| Compound | Symmetry | System | Method | Remark | Result | experiment |
|---|---|---|---|---|---|---|
| FeNi4Pt3 | C2/m | - | r2SCAN+SOC | - | orbital moments (spins along [−0.69 0 1], Fe) 0.059 μB; orbital moments (spins along [0.13 0 1], Fe) 0.064 μB | - |
| SrFePtO6 | P312 | - | r2SCAN shifted to the HSE06 gap | - | refractive index at long wavelengths 3.57; electronic permittivity 13.5; refractive index at 589 nm 2.49; birefringence at long wavelengths 2.086; birefringence at 589 nm 1.686; onset of direct absorption at 1 per μm 0.84 eV | - |
| Cd3MnI8 | R-3m | - | r2SCAN+SOC | - | magnetic anisotropy constant 0.0002 MJ/m³; magnetic anisotropy energy 0.0006 meV per magnetic atom | - |
| palladium diphosphide | C2/c | - | HSE06+SOC | - | undoped Seebeck coefficient with scattering by density of states (600 K) -778 μV/K; undoped Seebeck coefficient with scattering by density of states (900 K) -499 μV/K | - |
| MnRh2Ir | P4/mmm | - | r2SCAN+SOC | - | magnetic anisotropy constant 7.19 MJ/m³; magnetic anisotropy energy 2.5 meV per magnetic atom | - |
| CePdTl | P-62m | - | DFT (r2SCAN) | - | field gradient Vzz (Tl) -15.0 ×10²¹ V/m²; field gradient's asymmetry (Tl) 0.22 | - |
| HgV2Cl4 | C2/m | - | r2SCAN+U+rVV10 | - | field gradient Vzz (Hg) -5.94 ×10²¹ V/m²; field gradient's asymmetry (Hg) 0.33; quadrupole coupling size (Hg) 55.6 MHz; highest NQR line (Hg) 28.3 MHz | - |
| Rb2MoO2F4 | Ama2 | O vacancy, in the growth that favours it most | r2SCAN with HSE06 band edges | further charges may be stable | formation energy with Fermi level at valence band top (charge 0) 1.80 eV | - |
| cubic LuRh2(110)/cubic In2O3(110) | - | - | r2SCAN+rVV10 | - | interface dipole -0.13 eV | - |
| orthorhombic ZrSi2(010)/rhombohedral NaNO3(10-14) | - | - | r2SCAN+rVV10 | - | interface dipole 0.97 eV | - |
| rubidium niobate | P4mm | point defect N_O, 2c position, (x, y, z) = (0.5, 0, 0.6) | r2SCAN with HSE06 band edges | - | zero phonon line (hole capture at charge -1) 1.55 eV | - |
| Ag4AuZn2 | Pbam | 197Au Mössbauer spectrum | DFT (r2SCAN) | - | quadrupole splitting (Au) 1.12 mm/s; field gradient Vzz (Au) 10.5 ×10²¹ V/m²; field gradient's asymmetry (Au) 0.11 | - |
| hexagonal yttrium sesquioxide | P-3m1 | point defect O_i | r2SCAN with HSE06 band edges | - | transition level above valence band (+2/0) 0.04 eV | - |
| MgCu2 Laves phase | - | - | DFT (r2SCAN) | - | longitudinal speed of sound 5.13 km/s; transverse speed of sound 2.61 km/s; Debye temperature 360 K | Debye temperature 336 K (C15, from elastic constants) |
| CdSnSbP | I212121 | - | r2SCAN+rVV10 | - | rms displacement at 298 K (Cd, a) 0.139 Å; rms displacement at 298 K (Cd, b) 0.133 Å; rms displacement at 298 K (Cd, c) 0.139 Å; rms displacement at 298 K (Sn, a) 0.114 Å; rms displacement at 298 K (Sn, b) 0.110 Å; rms displacement at 298 K (Sn, c) 0.106 Å | - |
| HgZnSeS | R3m | - | r2SCAN+rVV10 | - | rms displacement along one axis at 298 K (Hg) 0.187 Å; rms displacement along one axis at 298 K (Zn) 0.134 Å; rms displacement along one axis at 298 K (Se) 0.121 Å; rms displacement along one axis at 298 K (S) 0.140 Å | - |